| formula | symmetry | case | functional | remark | result |
|---|---|---|---|---|---|
| CH2C(C)C(CHC)CHCHCC* fragmentation step giving CCHCCHCHCC* + CH2CC* on an Ru(10-11) slab | - | - | RPBE//rev-vdW-DF2 | - | ETS − EIS, with the adsorbed reactant as initial state 0.90 eV |
| oxygen vacancy near the a-SiO2/a-InGaZnO4 interface (model 2) | - | layer: amorphous InGaZnO4, distance from interface 1: 0.5 Å, bonded atoms: 1 In + 1 Si + 1 Zn, Fermi level: VBM of a-InGaZnO4, reference: O2 molecules | hybrid DFT (HSE06) | one site in one model; includes a wider rearrangement of the stack; not converged with the cell's size; not checked against measurements | defect formation energy in charge state +1 2.25 eV; defect formation energy in charge state 0 4.76 eV |
| W(CO)* on Si-terminated t-WSi2(112) | - | - | optB88-vdW//rev-vdW-DF2 | the same calculation in rev-vdW-DF2 missed its lab check | formation energy referenced to solid W and gas-phase CH4, H2O and H2 1.94 eV |
| reactant complex (RC) for the abstraction PtCl2(CO)2(g) + CH3(g) → PtCl(CO)2(g) + CH3Cl(g) | - | multiplicity: doublet | ωB97M-V//ωB97X-D3(BJ) | not checked against measurements; strong spin-orbit coupling is left out | enthalpy relative to the separated reactants at 298 K -24.1 kJ mol⁻¹ |
| rearranged form of amorphous HfO2 with F, after adsorbing 0.8 HF per nm² | - | removal of one surface atom as HfF4(g), 1.20 nm² cell | rev-vdW-DF2//r2SCAN+rVV10 | not checked against measurements; an upper bound; one patch of a glass that a learned potential made | lowest removal energy found among the sites, with any ligands supplied by the surface 4.00 eV |
| Mo | Im-3m, cubic | foreign W atom on the (110) crystal face, W embedded in the topmost layer midway between steps, replacing one Mo, W–W spacing 8.1 Å parallel to the steps, which run along [1-11] between 11.5 Å terraces on non-reconstructed vicinal (5 4 -1) | DFT (PBEsol) | - | z − z(unrelaxed terrace) -0.10 Å; closest W-Mo contact 2.63 Å |
| cleavage of adsorbed SiHI3 into adsorbed SiI3 and one H adatom on the Si-terminated (021) face of TiSi2 in the C49 structure (lattice constants ordered a < c < b) | - | - | harmonic transition-state theory on RPBE//rev-vdW-DF2 | the reactant is unbound in this method, so this means little | log10 of the forward rate coefficient in s⁻¹ at 200 °C 11.4; log10 of the forward rate coefficient in s⁻¹ at 300 °C 11.6; log10 of the forward rate coefficient in s⁻¹ at 400 °C 11.8 |
| reaction Ir(EtCp)(cod)* → Ir(EtCp)* + cod* on Si-terminated IrSi(011) (axes b < a < c) | - | cod: 1,5-cyclooctadiene | rev-vdW-DF2 | this method puts whole depositions too far uphill | ΔE_rxn (species adsorbed separately) -2.05 eV |
| hydroxylated α-cristobalite SiO2(101) with 4.9 single silanols per nm² | - | reaction O-SiH2I* + H2O → O-SiH2(OH)* + HI (co-reactant's ligand exchange; following O-H* + SiH2I2 → O-SiH2I* + HI; the grafted Si is bonded to one O of the surface), periodic surface cell, 1.63 nm² | rev-vdW-DF2//r2SCAN+rVV10 | r2SCAN+rVV10 missed its lab check on barriers; the saddle covers only part of the step | activation barrier from the adsorbed state 0.60 eV; transition state energy with respect to the isolated reactants -0.09 eV; activation energy of the reverse reaction starting from an intermediate 0.74 eV |
| P42/nmc tetragonal Hf0.5Zr0.5O2, Ca on 6.25% of cation sites, compensating O vacancies on 3.12% of O sites | - | stress-free, Hf15Zr15Ca2O62 SQS supercell, one configuration | DFT (PBEsol) | not checked against measurements; the tetragonal cell is distorted, and is tetragonal only on average | short lattice constant of the pseudocubic cell 5.094 Å; intermediate axis length of the pseudocubic unit cell 5.098 Å; largest of the three pseudocubic cell lengths 5.139 Å |
| Ru2P | Pnma, orthorhombic | - | rev-vdW-DF2 | not checked against measurements; has imaginary modes | enthalpy of formation at 298 K from solid Ru and black phosphorus (harmonic approximation) -0.375 eV per atom |
| gaseous In(OMe)⁺ | - | doublet, cation of: methoxoindium | ωB97X-D3(BJ) | - | R_In–O 2.506 Å |
| zinc-blende SiC | - | Gd incorporated on the Si sublattice (GdSi), q = -1, defect density 1×10²⁰ cm⁻³, RTA at 300 K, without phonon-carrier scattering | r2SCAN + T-matrix and Boltzmann transport | this method missed its lab check on dopants that give free carriers; the defect's scattering is probably a little low | cut-off frequency below which phonon modes account for 50% of the lattice heat conduction 5.6 THz; phonon MFP Λ at κ_cum/κL = 50% 100 nm |
| loss of one H atom from adsorbed CH2CCHC to the Ir(111) surface, leaving CHCCHC* and H* | - | - | r2SCAN+rVV10//rev-vdW-DF2 | the same calculation in rev-vdW-DF2 missed its lab check | ETS − EIS, with the adsorbed reactant as initial state 0.96 eV |
| PdBi | P63/mmc, hexagonal | (10-11) single crystal, in-plane transport perpendicular to [-12-10], fully diffuse surface scattering (p = 0) | r2SCAN + a Boltzmann size-effect model | not checked against measurements; its bulk resistivity comes from a calculation that missed its lab check | electrical resistivity as a 5 nm thin film at 295 K 22.4 μΩ-cm; electrical resistivity as a 10 nm thin film at 295 K 17.1 μΩ-cm; electrical resistivity as a 20 nm thin film at 295 K 14.4 μΩ-cm |
| solid GaF3 | R-3c | etch reaction GaF3(s) + PMe3(g) → GaF3(PMe3)(g) | rev-vdW-DF2//r2SCAN+rVV10 | only r2SCAN+rVV10 has a lab check's verdict | net reaction energy per atom removed 0.57 eV |